First-principles data

## Ga-Zn-O in the amorphous phase (Ga:Zn at. ratio 2:1), Ga atom (bonded to 4 O; 3.43 Å from the defect) at an O vacancy holding one H (charge -1; as H on metal; the missing O was bonded to 3 Ga; nearest metals Ga at 1.6 Å, Ga at 1.7 Å, Ga at 2.2 Å, Zn at 3.3 Å and Ga at 3.5 Å)
r²SCAN results
remark: such values missed their lab check; a learned potential made the glass; metals trap two of the electrons
⁷¹Ga QCC (C_Q): 19.9 MHz
electric-field-gradient (EFG) asymmetry η: 0.89

## In-Ga-Zn oxide (amorphous, 1:4:1 metal atomic ratio), Ga atom (bonded to 4 O; 3.99 Å from the defect) at an O vacancy holding one H (charge +1; as H on metal; the missing O was bonded to 1 In and 2 Ga; nearest metals Ga at 1.8 Å, Ga at 1.9 Å, In at 2.4 Å, Ga at 3.2 Å and Ga at 3.5 Å)
r²SCAN results
remark: such values missed their lab check; a learned potential made the glass
⁷¹Ga QCC (C_Q): 14.9 MHz
electric-field-gradient (EFG) asymmetry η: 0.84

## amorphous Ga2O3, Ga atom (bonded to 5 O; 2.92 Å from the defect) at interstitial H (charge +1; as a hydroxyl; nearest metals Ga at 2.3 Å, Ga at 2.6 Å, Ga at 2.7 Å, Ga at 2.7 Å and Ga at 2.9 Å)
r²SCAN results
remark: such values missed their lab check; a learned potential made the glass
⁷¹Ga QCC (C_Q): 11.4 MHz
electric-field-gradient (EFG) asymmetry η: 0.62

## In-Ga-O in the amorphous phase (In:Ga at. ratio 1:2), Ga atom (with a share of the trapped electrons; neighbours O at 1.85, 1.92 and 1.92 Å; nearest metal In at 2.57 Å; 5.11 Å from the defect) at an O vacancy holding one H (charge -1; as H on metal; the missing O was bonded to 1 In and 3 Ga; nearest metals Ga at 1.4 Å, Ga at 2.0 Å, Ga at 2.3 Å, In at 3.1 Å and Ga at 3.3 Å)
HSE06 on r2SCAN geometries results
remark: such values missed their lab check; a learned potential made the glass; metals trap two of the electrons, and in HSE06 such forms are almost never as stable as charge +1
⁷¹Ga QCC (C_Q): -24.2 MHz
electric-field-gradient (EFG) asymmetry η: 0.11

## Ga-Zn-O in the amorphous phase (Ga:Zn at. ratio 5:1), Ga atom (bonded to 4 O at 1.85 to 1.88 Å), undefected host, quenched structure no. 6
r²SCAN results
remark: such values missed their lab check; a learned potential made the glass
⁷¹Ga QCC (C_Q): 13.6 MHz
electric-field-gradient (EFG) asymmetry η: 0.70

## amorphous In-Ga-Zn oxide (In:Ga:Zn = 1:1:4), Ga atom (bonded to 4 O at 1.81 to 1.85 Å), defect-free, quenched sample 6
r²SCAN results
remark: such values missed their lab check; a learned potential made the glass
⁷¹Ga QCC (C_Q): 14.7 MHz
electric-field-gradient (EFG) asymmetry η: 0.27

## In-Ga-Zn oxide (amorphous, 2:3:1 metal atomic ratio), Ga atom (bonded to 4 O; 3.79 Å from the defect) at interstitial H (charge -1; as H on metal; nearest metals Ga at 1.6 Å, In at 2.0 Å, Zn at 3.0 Å, Ga at 3.1 Å and In at 3.5 Å)
r²SCAN results
remark: such values missed their lab check; a learned potential made the glass; usually not the lowest form at this charge; includes a lasting rearrangement of the glass
⁷¹Ga QCC (C_Q): -14.0 MHz
electric-field-gradient (EFG) asymmetry η: 0.68

## In-Ga-O in the amorphous phase (In:Ga at. ratio 1:5), Ga atom (bonded to 5 O; 3.95 Å from the defect) (the lower in coupling of 2 such) at an O vacancy holding one H (charge -1; as H on metal; the missing O was bonded to 3 Ga; nearest metals Ga at 1.8 Å, Ga at 1.8 Å, Ga at 2.6 Å, Ga at 3.4 Å and Ga at 3.5 Å)
r²SCAN results
remark: such values missed their lab check; a learned potential made the glass; metals trap two of the electrons, and in HSE06 such forms are almost never as stable as charge +1; includes a lasting rearrangement of the glass
⁷¹Ga QCC (C_Q): -13.8 MHz
electric-field-gradient (EFG) asymmetry η: 0.40

## In-Ga-Zn oxide (amorphous, 1:3:2 metal atomic ratio), Ga atom (neighbours O at 1.80, 1.85, 1.85 and 1.91 Å; nearest metal Zn at 2.85 Å; 2.08 Å from the defect) at an O vacancy (charge +2; the missing O was bonded to 3 Ga and 1 Zn; nearest metals Ga at 2.1 Å, Ga at 2.3 Å, Ga at 2.3 Å, Zn at 2.4 Å and Ga at 3.0 Å)
LAK on r2SCAN geometries results
remark: such values missed their lab check; a learned potential made the glass; the sign means little, as η is near 1
⁷¹Ga QCC (C_Q): -21.8 MHz
electric-field-gradient (EFG) asymmetry η: 0.96

## In-Ga-Zn oxide (amorphous, 1:2:1 metal atomic ratio), Ga atom (bonded to 5 O; 3.27 Å from the defect) at an O vacancy holding one H (charge -1; as H on metal; the missing O was bonded to 2 In, 1 Ga and 1 Zn; nearest metals Zn at 1.9 Å, In at 2.3 Å, In at 2.3 Å, Ga at 2.5 Å and In at 3.4 Å)
HSE06 on r2SCAN geometries results
remark: such values missed their lab check; a learned potential made the glass; it may ionize in a larger cell; metals trap two of the electrons, and in HSE06 such forms are almost never as stable as charge +1
⁷¹Ga QCC (C_Q): 15.6 MHz

## Ga-Zn-O in the amorphous phase (Ga:Zn at. ratio 1:2), Ga atom (bonded to 4 O; 3.18 Å from the defect) at an O vacancy (charge +2; the missing O was bonded to 3 Zn; nearest metals Zn at 2.1 Å, Zn at 2.7 Å, Zn at 2.7 Å, Ga at 3.2 Å and Zn at 3.3 Å)
r²SCAN results
remark: such values missed their lab check; a learned potential made the glass; includes a lasting rearrangement of the glass
⁷¹Ga QCC (C_Q): -13.4 MHz
electric-field-gradient (EFG) asymmetry η: 0.88

## amorphous In-Ga-Zn oxide (In:Ga:Zn = 1:1:2), Ga atom (bonded to 4 O at 1.82 to 1.86 Å) (the 3rd highest in coupling of 3 such), defect-free, quenched sample 7
r²SCAN results
remark: such values missed their lab check; a learned potential made the glass
⁷¹Ga QCC (C_Q): -14.7 MHz
electric-field-gradient (EFG) asymmetry η: 0.33

## In-Ga-O in the amorphous phase (In:Ga at. ratio 3:1), Ga atom (bonded to 4 O at 1.81 to 1.88 Å), undefected host, quenched structure no. 5
r²SCAN results
remark: such values missed their lab check; a learned potential made the glass
⁷¹Ga QCC (C_Q): 13.9 MHz
electric-field-gradient (EFG) asymmetry η: 0.58

## amorphous Ga-Zn oxide (Ga:Zn = 1:1), Ga atom (bonded to 4 O at 1.79 to 1.86 Å), defect-free, quenched sample 6
r²SCAN results
remark: such values missed their lab check; a learned potential made the glass
⁷¹Ga QCC (C_Q): -11.4 MHz
electric-field-gradient (EFG) asymmetry η: 0.88

## InGaZnO4 in the amorphous phase, Ga atom (bonded to 4 O; 3.10 Å from the defect) at an O vacancy holding one H (charge -1; as H on metal; the missing O was bonded to 1 In, 1 Ga and 1 Zn; nearest metals Zn at 1.7 Å, In at 1.9 Å, Ga at 2.3 Å, Ga at 2.6 Å and Ga at 3.1 Å)
LAK on r2SCAN geometries results
remark: such values missed their lab check; a learned potential made the glass; it may ionize in a larger cell; metals trap two of the electrons, and in HSE06 such forms are almost never as stable as charge +1
⁷¹Ga QCC (C_Q): -13.1 MHz

## Ga-Zn-O in the amorphous phase (Ga:Zn at. ratio 1:5), Ga atom (bonded to 4 O; 3.71 Å from the defect) at an O vacancy with one H 2.3 Å away (charge -1; as H on metal; the missing O was bonded to 2 Ga and 1 Zn; the metals nearest to the vacant site are Ga at 1.6 Å, Ga at 1.8 Å, Zn at 2.5 Å, Zn at 2.9 Å and Zn at 3.3 Å)
LAK on r2SCAN geometries results
remark: such values missed their lab check; a learned potential made the glass; metals trap two of the electrons, and in HSE06 such forms are almost never as stable as charge +1
⁷¹Ga QCC (C_Q): 12.1 MHz